a-HfO2 (6.7 OH/nm²), band of the antisymmetric Hf-O stretch of OH bonded to two Hf (the higher in wavenumber of 2 such; one mode per cell) at the reacting site after the step O-HfCl3* + H2O → O-HfCl2(OH)* + HCl (earlier: HfCl4 binds at O-H and loses Cl as HCl), 1.2 nm² surface cell | DFT (PBEsol) (remark: not checked against measurements; one small patch, and a learned potential made the glass; the product may have lower forms; less sure, as it couples to atoms that were held; rough, from few k-points) | infrared intensity (per cell, summed over both in-plane directions): 590 km/mol
amorphous hydrogenated silicon carbide (a-SiC:H) containing 42 at.% hydrogen (Si40C44H60 model), reaction Si-Si + HBr → Si-Br + H-Si of one molecule with one Si-Si bond, minimum over the sampled bonds of this type | rev-vdW-DF2 on r²SCAN+rVV10 geometries (remark: barely checked against measurements; the glass is a bond-switching model; probably about 0.2 eV too low, to judge by coupled cluster on molecules) | transition-state energy (relative to the free gas and the empty glass): 1.24 eV
4H-SiC, Be-Be pair (Be_{Si}–Be_{Si}), 4H polytype, charge -1, spin 1/2, on the hexagonal site of Si and the hexagonal site of Si, about C1 symmetry, nucleus: C with 4 Si at 1.88 to 1.93 Å, 2.96 Å from the atom with the most spin | hybrid DFT (HSE06) | isotropic ¹³C hyperfine coupling a: 12.8 MHz | axial ¹³C hyperfine coupling b (A∥ = a + 2b): 7.09 MHz | net spin on the atom (in its Voronoi cell): 0.064 electrons | net s spin on the atom (in its PAW sphere): 0.003 electrons | net p spin on the atom (in its PAW sphere): 0.039 electrons
O3 on hydroxylated α-Al2O3 (0001) with 5.1 on-top OH and 5.1 bridging OH groups per nm², intact molecule, surface coverage 0.73 nm^-2 | rev-vdW-DF2//r²SCAN+rVV10 (remark: not checked against measurements; a bond of the surface opens) | adsorption energy (negative if bound): -0.39 eV
bond-breaking step MoOF4* → MoOF3* + F* on boron-precovered molybdenum (110), 23.2 B nm⁻², supercell area of 1.12 nm² | harmonic transition-state theory on r²SCAN+rVV10//rev-vdW-DF2 (remark: the same calculation in rev-vdW-DF2 missed its lab check on clean surfaces' barriers; DFT didn't follow the whole path; may be too fast, as any rise to the separated fragments isn't counted) | log10 of the forward rate constant in s⁻¹ (200 °C): 10.7 | log10 of the forward rate constant in s⁻¹ (300 °C): 11.0 | log10 of the forward rate constant in s⁻¹ (400 °C): 11.2 | log10 of the reaction probability per collision from the gas (300 °C): 0.0
ferroelectric o-phase (Pca21) Hf0.5Zr0.5O2 (001) layer between two grounded W (110) contacts, abrupt single-domain model, ordered alloy of 8 cation layers, bcc W coherently strained to the film, cubic fluorite as the polarization reference, full Al substitution of the terminal cations and 1/2 O vacancies per terminal cation at the top interface, polarized downward | TASK on r²SCAN+rVV10 geometries (remark: not checked against measurements) | shift of the top interface's electron barrier from the stoichiometric interface's: 0.98 eV
Ge-Ge bond oxidation of GeH2(OH)-GeH3 (germanium cluster model) by peracetic acid with HF in aqueous solution, stepwise oxidation by 1 molar preassociated etchant with 3 added explicit waters | B3LYP-D4/C-PCM (remark: this method missed its lab check; ωB97M-V's barriers for Ge and SiGe are far above those from measured etch rates) | Gibbs energy rise at 25 °C (between the two points that set ωB97M-V's barrier): 83.2 kJ/mol
polar o-HfO2 with 6.25% of the cations replaced by Ce, (001) epitaxial film, biaxial strain of +1%, alloy modelled by one Hf30Ce2O64 SQS, spatially uniform switching by oxygen transit through the metal planes, via Pbcm | r²SCAN+rVV10 | mean travel of the anions relative to the cations: 0.719 Å | effective charge of an anion over its travel: -2.08 e
hydrogenated amorphous silicon carbonitride (a-SiCN:H, 21 at.% H, Si46N32C26H28 cell), reaction Si-N + H2 → Si-H + H-N of one molecule with one Si-N bond, single site selected for low E_TS, d(Si–N) = 1.94 Å, attacked Si bonded to 2 N + 2 C, leaving N to 3 Si, ∠Si–N–Si = 103° and 144° from this bond | r²SCAN+rVV10 (remark: not checked against measurements; the glass is a bond-switching model; this glass's gap and easiest reactions may be those of defects) | energy of the molecule beside the bond before it reacts (relative to the free gas and the empty glass): 0.40 eV
oxygen vacancy (V_O) close to the interface of indium-terminated InAs(001) with Al2O3, 1.1 Å into the amorphous Al2O3 from interface 2, the lower cation-terminated (001) face of InAs against Al2O3, at a site bonded to 2 Al + 1 In | DFT (r2SCAN) (remark: one site in one model; one charge is only metastable; not converged with the cell's size; the same calculation in HSE06 missed its lab check) | transition level above valence band of InAs (+1/0): 0.25 eV
sinoite (Si2N2O), Sb replacing Si, μ_tot(q = +1) = 0 μB, μ_tot(q = 0) = 1 μB | hybrid DFT (HSE06) (remark: other motions may carry the capture; such barriers missed their lab check, and real ones can be far lower) | Marcus capture barrier (electron capture at charge +1): 0.42 eV
tetragonal P42/nmc Hf0.75Zr0.25O2 with Y substituting 12.5% of the cation sites and charge-compensating vacancies on 3.12% of the O sites, stress-free, Hf21Zr7Y4O62 SQS supercell, one configuration | DFT (LDA) (remark: not checked against measurements) | theoretical band gap (counting any defect levels): 4.12 eV
hafnon (HfSiO4), F-Y pair (F_{O}–Y_{Hf}), charge-state-specific ground-state geometry | DFT (r2SCAN) (remark: not checked against measurements) | relaxation volume (charge 0): 8.7 Å³ | slope of the formation energy with tensile biaxial strain in the (001) plane (charge 0): -160 meV/% | slope of the formation energy with tensile strain under uniaxial stress along [100] (charge 0, minimum over orientations): -91 meV/% | slope of the formation energy with tensile strain under uniaxial stress along [100] (charge 0, maximum over orientations): -61 meV/%
amorphous oxide with a metal composition of In:Ga:Zn = 4:1:1, In atom (bonded to 5 O; 3.92 Å from the defect) at an O vacancy holding two H (charge +2; as one H on metal and a hydroxyl; the missing O was bonded to 3 In and 1 Zn; nearest metals In at 2.1 Å, In at 2.3 Å, Zn at 2.3 Å, In at 2.6 Å and Ga at 3.3 Å) | LAK on r²SCAN geometries (remark: such values missed their lab check, which had only other elements; a learned potential made the glass) | quadrupole coupling C_Q of ¹¹⁵In: -106 MHz
a 6-atom Sn cluster on Si(111), with one H on each top Si atom, lowest form found, unreacted with the surface | r²SCAN+rVV10 (remark: this method missed its lab check; includes a change of depth between the clusters; rests on an intact structure that is metastable against reacting with the surface) | energy to split into adsorbed clusters of 4 and 2 atoms: 3.71 eV
monoclinic ScAl7N8 (scandium aluminum nitride) [Cm], Li replacing Al, atomically ordered alloy, substitution at the 2a Wyckoff site, 4 neighbouring N atoms, average site–N distance 1.91 Å | hybrid DFT (HSE06) (remark: a lower state may be missing) | zero phonon line (electron capture at charge -1): 3.63 eV | relaxation energy (electron capture at charge -1): 0.74 eV | mean phonon energy (electron capture at charge -1): 73 meV | lower bound on the Huang Rhys factor (electron capture at charge -1): 10.1 | classical barrier to nonradiative capture (electron capture at charge -1): 2.85 eV | emission peak if radiative (electron capture at charge -1): 2.89 eV
non-crystalline In-Ga oxide of metal composition In:Ga = 1:1, H atom (of a hydroxyl; nearest O at 0.977 and 1.90 Å; its O has Ga at 1.92 Å (which has 4 O), Ga at 1.98 Å (4 O)) at interstitial H (charge +1; as a hydroxyl; nearest metals Ga at 2.4 Å, Ga at 2.5 Å, Ga at 2.5 Å, Ga at 2.6 Å and In at 3.2 Å) | DFT (r2SCAN) (remark: such values missed their lab check, which had only other elements; a learned potential made the glass) | quadrupole coupling C_Q of ²H: 0.256 MHz | field-gradient asymmetry η: 0.07
Nb2N [P-31m], C migration by the interstitial mechanism, at rest C takes a site of N and pushes that atom out, in the fastest direction, within the (001) plane, under 1 bar each of CH4 and H2, as if the solution stayed dilute and no compound formed | RPBE + harmonic transition-state theory on rescaled r²SCAN geometries and vibrations (remark: not checked against measurements; the lowest interstitial has a host atom off its site, which may take a high barrier to reach; in the undisturbed crystal it would dissolve less, bind to vacancies more strongly and perhaps move faster; reaching this path from the most stable site may cost more) | log10 of the permeability in atoms/(m s) (100 °C): -21.2
pre-reactive complex for the protonolysis reaction Ta(CH3)3Cl2 + CH3OH → Ta(CH3O)(CH3)3Cl + HCl in the gas phase, calculated as a singlet | ωB97M-V//ωB97X-D3(BJ) (remark: not checked against measurements) | enthalpy at 298 K relative to the separated reactants: -36.0 kJ/mol
protonolysis reaction Ga(OH)2F(g) + H2O(g) → Ga(OH)3(g) + HF(g) | collision-limit rate theory on CCSD(T)//ωB97X-D3(BJ) (remark: the same calculation in ωB97M-V missed its lab check on rates; no saddle was found, and the real rate may be far lower) | log10 of an upper bound on the rate constant in cm³ molecule⁻¹ s⁻¹ (100 °C, high-pressure limit): -12.9 | log10 of an upper bound on the rate constant in cm³ molecule⁻¹ s⁻¹ (200 °C, high-pressure limit): -12.2 | log10 of an upper bound on the rate constant in cm³ molecule⁻¹ s⁻¹ (300 °C, high-pressure limit): -11.7 | log10 of an upper bound on the rate constant in cm³ molecule⁻¹ s⁻¹ (400 °C, high-pressure limit): -11.4
ZnS (wurtzite), Cd content 8.33% of cation sites, stress-free, Zn44Cd4S48 SQS supercell, one configuration | r²SCAN+rVV10 (remark: not checked against measurements) | longitudinal sound speed along c at open circuit: 5.91 km/s
gaseous Rh(EtCp)(cod), name: (1,5-cyclooctadiene)(ethylcyclopentadienyl)rhodium | G0W0@ωB97X-D3(BJ)//ωB97X-D3(BJ) (remark: not checked against measurements) | binding energy of occupied level 31 (counted from the highest, with levels of like energy grouped): 25.5 eV | binding energy of occupied level 32 (counted from the highest, with levels of like energy grouped): 26.7 eV
orthorhombic Si2CN4 [Aea2], Rh replacing Si | r²SCAN with HSE06 band edges | zero phonon line (electron capture at charge 0): 3.47 eV | relaxation energy (electron capture at charge 0): 0.65 eV | mean phonon energy (electron capture at charge 0): 106 meV | classical barrier to nonradiative capture (electron capture at charge 0): 3.03 eV | emission width at 300 K (electron capture at charge 0): 0.63 eV
W(110)/a-Al2O3/W(110) (+6.2 O/nm²), Al atom (bonded to 3 O at 1.73 to 1.78 Å and 1 N at 1.84 Å; bonded to the added N; 3.0 Å into the amorphous Al2O3 from the electrode's outer plane) at N on O's site (1.2 Å outside the electrode's outer plane) in a stack | PBEsol ΔSCF on r²SCAN geometries (remark: atoms' shifts narrowly missed their lab check; one small model of the interface; the stack has a lower, rebuilt form; the oxide's binding energies are probably too high) | core-level Al 2p binding energy (from the Fermi level, calibrated to one measured line): 74.35 eV
cubic MgO (magnesium oxide) [Fm-3m], Au replacing Mg, μ_tot(q = +3) = 0 μB, μ_tot(q = +2) = 1 μB | HISS (remark: such values missed their lab check) | emission width at 0 K (electron capture at charge +3): 0.86 eV
wurtzite GaN, In-vacancy pair (In_{Ga}–Vac_{N}), charge +2, spin 1/2, about Cs symmetry, nucleus: In with 3 N at 2.10 to 2.11 Å, part of the defect and with the most spin | DD-PBE0 on HSE06 geometries (remark: the isotropic part lacks core polarization) | isotropic ¹¹⁵In hyperfine coupling a: 677 MHz | axial ¹¹⁵In hyperfine coupling b (A∥ = a + 2b): 93.3 MHz
bare (111) surface of cubic bixbyite Y2O3, F atom (in C5HF6O2; bonded to C; one of 5 alike) of reacted hexafluoroacetylacetone (enol) (split into C5HF6O2 (on Y) and H (on O)), surface concentration Γ = 0.52 nm⁻² | HSE06 ΔSCF on r²SCAN+rVV10 geometries (remark: not checked against measurements; other products may be lower) | core-level F 1s binding-energy shift (relative to F bonded to C in gaseous Hhfac, a weighted mean over 6 such atoms): -0.29 eV
clean TiN(100) surface, one impact of a neutral 25 eV F atom, normal incidence, aim offset 0.1 Å from the highest Ti atom, miss distances 0.10 Å from Ti at 0.2 Å depth and 0.10 Å from N at 2.2 Å depth, slab 0 K, depth below the host's highest atom, negative above | r²SCAN molecular dynamics (remark: one trajectory, not a mean) | depth of the projectile (at 27.9 fs): -2.08 Å
perovskite-phase BaZrO3 with Sn occupying 2 of the Zr sites in 8 formula units, single quasirandom configuration, fully relaxed at zero pressure | r²SCAN+rVV10 (remark: not checked against measurements) | energy relative to 0.75 perovskite BaZrO3 + 0.25 perovskite BaSnO3: -41.8 meV per formula unit
regular In-O bond in the near-interface region of Al2O3 on the cation-terminated (001) surface of In0.5Ga0.5As, 0.5 Å into the amorphous Al2O3 from interface 1, the upper cation-terminated (001) face of In0.5Ga0.5As against Al2O3, total charge 0, reaction: In-O + H2O → In-OH + H-O | r²SCAN + harmonic transition-state theory (remark: one path at one site in one model; the products have a lower arrangement; only H's modes are counted, with one too many at the saddle; no tunnelling; not checked against measurements) | kinetic isotope effect on the reverse rate, hydrogen over deuterium (at 125 °C): 0.8 | kinetic isotope effect on the reverse rate, hydrogen over deuterium (at 400 °C): 0.8
clean β-Si3N4(0001) slab, C atom (bonded to 3 H and C; 1.9 Å above the adsorbate-free surface's top heavy atom; one of 2 alike) of intact adsorbed SiH3(NiPr2), surface concentration Γ = 0.67 nm⁻² | HSE06 ΔSCF on r²SCAN+rVV10 geometries (remark: its lab check passed, but had no case like this; the surface is metastable, as it has a lower form; at best metastable, as a reacted form is lower) | core-level C 1s binding energy (from the vacuum level of the adsorbate-free surface, calibrated to one measured line): 291.01 eV
diamond (C), O–vacancy pair (O_{C}–Vac_{C}), μ_tot(q = -1) = 3 μB, μ_tot(q = -2) = 2 μB | DD-r²SCAN + one-dimensional multiphonon theory with HSE06 coupling (remark: the spin is unsure; a lower electronic state was found; from an extrapolated curve; such values missed their lab check badly, and real capture can be far faster) | direct multiphonon capture cross-section at 300 K (electron capture at charge -1): 6.8e-19 cm²